Computed values

Crystal, Space group, System, Theory, Index of refraction n at a wavelength of 589 nm accounting for electron-hole attraction, observed
Y3GaO6, R3, -, HSE06+BSE, 2.095, -
CrVO4-type InPO4, Cmcm, -, G0W0+BSE, 1.797, "refractive index = 1.623 (orthorhombic, greatest principal value)"
CuCNTe, R3m, -, G0W0+BSE, 2.436, -
ScY2AlO6, C2/m, -, HSE06+BSE, 2.082, -
indium gallium zinc oxide, R3m, at 2.5 GPa, G0W0+BSE, 2.015, -
AlBN2, P3m1, at 6 GPa, HSE06+BSE, 2.259, -
cubic boron nitride, -, +1.6% biaxial strain in the (110) plane, HSE06+BSE, 2.255, "unstrained BN (cubic, F-43m): refractive index = 2.12"
ordered BeSe0.75S0.25, I4mm, -, HSE06+BSE, 2.482, -
HfSnGe2O8, Cmmm, -, HSE06+BSE, 2.052, -
Lu2Zr2O7, C2/m, -, HSE06+BSE, 2.002, -
NiAs-type magnesium monosulfide, P63/mmc, -, HSE06+BSE, 2.507, "MgS (B1, Fm-3m): refractive index = 2.271 (at 589 nm)"
Rb2Li2ThO4, C2/m, -, HSE06+BSE, 1.913, -
Cd2YSbO6, R3, on the lattice of Cd2YBiO6, G0W0+BSE, 2.130, -
MgZnSn2O6, R3, -, HSE06+BSE, 1.997, -
calcium thioaluminate, P-42m, -, HSE06+BSE, 2.209, -
ordered Sn0.5Ge0.5O2, I41md, -, HSE06+BSE, 2.015, -